Simulation summary

Within HSE06, the (11-20) surface of GaAlAsSb (space group R3m) (8.4 Å film) is found to have an electron affinity (EA) of 3.85 eV.